Simulation summary

Formula & Symmetry & Case & Functional & Remark & Result \\
\hline
Y₂CoZn & #225 & Ni at the Co position (Ni_Co), 1 in 8 & SG4 & - & electronic density of states near the Fermi level (within about 0.4 eV) 0.725 states/eV per atom \\
Hg₃STe₂(010) slab & #36 & 11.5 Å film & HSE06 & - & CBM depth below vacuum 4.44 eV \\
Cu₂HgPbS₃Se & #8 & - & r2SCAN & - & computed E_g 0.00 eV \\
ordered LaZnAl₀.₅In₀.₅ & #8 & - & r2SCAN & - & bulk modulus B 56 GPa \\
ZnHfN2 & I-42d & (110) surface, 6.6 Å film & r2SCAN & - & CBM depth below vacuum 2.53 eV \\
MgNi4P2 & P42/mnm & neutral Ni vacancy, 28-atom cell & HISS & - & electronic density of states near the Fermi level (within about 0.4 eV) 0.355 states/eV per atom \\
In₃GaAl₈As₁₂ & #8 & - & HSE06 & doubtful: it includes the strain energy of another functional's geometry & enthalpy of mixing ΔH_mix from the Imm2 end members InAl₂As₃ and GaAl₂As₃ 2.395 meV/atom \\
TiPdSi & #62 & - & HSE06 & - & computed energy gap between occupied and unoccupied states 0.049 eV \\
Mg3Si2 & P4/mbm & As substituting for Si, 1 in 16 & PBEsol & doubtful & substitution energy -0.55 eV \\
Mg₃Y₃CuGe₂(101̄0) slab & #189 & 6.2 Å film & r2SCAN+D3(BJ) & - & surface energy 1.53 J/m² \\
Sr₂Pt₂Pd₂P₃(100) slab & #119 & 8.3 Å film & r2SCAN & - & electronic density of states near the Fermi level (within about 0.2 eV) 0.422 states/eV per atom \\
Cs₂GeBr₅I & #107 & - & PBEsol & doubtful: the gap is so narrow that the bands may be inverted & effective mass of electrons 0.27 m_e \\
BiVO₄(100) slab & #5 & 12.6 Å film & HSE06 & - & CBM depth below vacuum 4.25 eV \\
Pt₄NiPd₃Ge₄ & #121 & - & PBEsol & - & electronic density of states near the Fermi level (within about 0.4 eV) 0.234 states/eV per atom \\
In₂GaAs₂Sb & #119 & - & MACE-MPA-0 (machine-learned potential) & - & formation energy from the elements -0.20 eV per atom \\
KMnVF₆(112̄0) slab & #149 & 8.2 Å film & HISS & - & valence band maximum below the vacuum level 7.54 eV \\